Computed values

Calculations on rhombohedral BaTiO3 (R3m) (+2% biaxial strain in the (0001) plane) with WC yield an energy relative to the unstrained structure of 10.44 meV atom⁻¹ and an average of the two in-plane principal stresses (tension taken as positive) of 6.211 GPa. With DFT-PBEsol, we obtain for Hg1 Se2 Zn1 (R3m) ((0001) in-plane biaxial strain of +2%, no out-of-plane cell relaxation) an energy relative to the unstrained structure of 6.711 meV atom⁻¹ and an average of the two in-plane principal stresses (tension taken as positive) of 2.288 GPa. Calculations on Hf1 Se4 Sn1 (C2/m) ((100) plane strained biaxially by +1.2%) with PET-OMat-S+D3(BJ) (machine-learned potential) yield an energy relative to the unstrained structure of 2.789 meV atom⁻¹ and an average of the two in-plane principal stresses (tension taken as positive) of 1.465 GPa. Calculations on Co2 Rh1 (P-3m1) ((0001) plane strained biaxially by +2%) with SevenNet-l3i5 (machine-learned potential) yield an energy relative to the unstrained structure of 6.176 meV atom⁻¹ and an average of the two in-plane principal stresses (tension taken as positive) of 4.356 GPa.